Simulation summary

According to HSE06, the (100) surface of Mo₃WC₄ in No. 31 (film thickness 7.2 Å) (remark: doubtful: the k-mesh, or the interpolation on it, may be too coarse) has a D(E) averaged from about 0.2 eV below to about 0.2 eV above EF of 0.248 states/eV per atom. At the PBEsol level, the (101) surface of Ag₅ZrMg₄ in No. 123 (film thickness 12.4 Å) (remark: doubtful) shows a D(E) averaged from about 0.2 eV below to about 0.2 eV above EF of 0.463 states/eV per atom. At the LDA level, the (11-20) surface of Sc₂SiS in No. 166 (film thickness 9.2 Å) shows a D(E) averaged from about 0.2 eV below to about 0.2 eV above EF of 0.656 states/eV per atom. According to r²SCAN, CuMg₃Sr in No. 11 has a D(E) averaged from about 0.2 eV below to about 0.2 eV above EF of 0.501 states/eV per atom. According to PBEsol, BiZrHf in No. 107 has a D(E) averaged from about 0.2 eV below to about 0.2 eV above EF of 0.897 states/eV per atom and a mean Fermi speed of 3.007 10⁵ m/s. According to r2SCAN+SOC, the (110) surface of AlCuNb in No. 107 (film thickness 8.1 Å) has a D(E) averaged from about 0.2 eV below to about 0.2 eV above EF of 0.517 states/eV per atom. At the HSEsol level, Zn₂CuPd₆ in No. 69 shows a D(E) averaged from about 0.2 eV below to about 0.2 eV above EF of 0.264 states/eV per atom. At the PBEsol level, the (110) surface of Zn₂Pd₈Sb in No. 12 (film thickness 11.6 Å) shows a D(E) averaged from about 0.2 eV below to about 0.2 eV above EF of 0.515 states/eV per atom. According to PBEsol, the (100) surface of Co₄ScSb₂ in No. 136 (film thickness 7.3 Å) has a D(E) averaged from about 0.2 eV below to about 0.2 eV above EF of 1.148 states/eV per atom, a spin polarization near EF of -56.25 % and a largest atomic spin magnetic moment of 1.724 μB. According to WC, hexagonal close-packed Ti has a D(E) averaged from about 0.2 eV below to about 0.2 eV above EF of 1.166 states/eV per atom and a mean Fermi speed of 2.645 10⁵ m/s. At the HSE06 level, the (100) surface of Sc2SnO2 in I4/mmm (7.1 Å film) shows a D(E) averaged from about 0.2 eV below to about 0.2 eV above EF of 0.120 states/eV per atom. According to MS0, Cu₆Pt in No. 148 has a D(E) averaged from about 0.2 eV below to about 0.2 eV above EF of 0.311 states/eV per atom. At the WC level, the (110) surface of TiRuRhAl in F-43m (8.5 Å film) shows a D(E) averaged from about 0.2 eV below to about 0.2 eV above EF of 0.516 states/eV per atom. According to PBEsol, the (110) surface of NiPdPtMo in No. 99 (film thickness 5.7 Å) has a D(E) averaged from about 0.2 eV below to about 0.2 eV above EF of 1.033 states/eV per atom. At the LDA level, ScPt2Zn2Ga2 in R-3m shows a D(E) averaged from about 0.2 eV below to about 0.2 eV above EF of 0.459 states/eV per atom. At the rev-vdW-DF2 level, the (11-20) surface of Ti4AuAsN2 in P-6m2 (7.7 Å film) shows a D(E) averaged from about 0.2 eV below to about 0.2 eV above EF of 0.572 states/eV per atom.